Simulation summary

monoclinic Sn₅Te₆ (C2/m), (110) facet, film thickness 6.2 Å; HSEsol; density of states within about 0.2 eV of the Fermi level: 0.320 states/eV per atom
SnPt2O6 (C2/m); r²SCAN+D3(BJ); lattice constant a: 12.38 Å; lattice constant b: 3.159 Å; lattice constant c: 5.594 Å; density: 9.190 g/cm³; mean distance to the nearest neighbour: 2.035 Å; β of the conventional cell: 92.11 °
rhombohedral Sb₂SSe₂ (R3m), two-dimensional (2D) nanosheet, 2-layer; PET-OMat-S+D3(BJ) (machine-learned potential); cleavage energy: 0.36 J/m2
triclinic V₄MgO₁₀ (P1̄); r²SCAN0; computed gap between filled and empty levels: 3.895 eV; largest spin moment on one atom: 0.819 μB
Li2SnF6 (P321); evGW0@PBEsol; computed band gap: 10.45 eV
monoclinic Ti₅NbO₁₂ (C2/m), neutral O vacancy (VO) (site 1 of 5), cell size N_atoms = 36; GFN1-xTB (tight binding); density of states within about 0.4 eV of the Fermi level: 0.681 states/eV per atom
hexagonal V₂Nb₃N₅ (P6̄m2), neutral N vacancy (Vac_{N}) (next to 3 Nb and 3 V), cell size N_atoms = 40; mBEEF; density of states within about 0.4 eV of the Fermi level: 0.279 states/eV per atom
triclinic VZnSc₂O₆ (P1), neutral Sc vacancy (Vac_{Sc}) (site 1 of 2), 30-atom supercell, referenced to the pure elements; r²SCAN+D3(BJ) (remark: doubtful: it includes the strain energy of another functional's geometry); formation energy: 7.75 eV
monoclinic InAgAu₄ (C2/m); PBEsol; volume: 17.5 Å³/atom
monoclinic Ge₅Te₆ (C2/m), (110) facet, film thickness 17.5 Å; mTASK (remark: doubtful: the cells may differ in a second way, such as a distortion that only some of them made, so their differences needn't come from the stated change); computed band gap: 0.00 eV
monoclinic BiHg₂ZnI₃ (Pm); rSCAN (remark: doubtful: it includes the strain energy of another functional's geometry); formation energy: -0.35 eV/atom
CaMgCu (P-62m), (10-10) surface, 19.5 Å film; r²SCAN+D3(BJ)-ATM (remark: doubtful); density of states within about 0.2 eV of the Fermi level: 0.550 states/eV per atom
orthorhombic AuCuMn₂Zr₁₂ (Cmmm); vdW-DF3-opt2; volume: 19.7 Å³/atom
NiPtBi3 (P21/m); r2SCAN; mean distance from Pt to its 7 nearest neighbours: 2.894 Å
cubic Co₄IrZr (F4̄3m), neutral Ir vacancy (VIr), 24-atom supercell, referenced to the pure elements; SevenNet-0 (machine-learned potential); formation energy: 2.29 eV
Hf4ScNb11C16 (Immm); r2SCAN; lattice constant a: 6.395 Å; lattice constant b: 9.048 Å; lattice constant c: 12.80 Å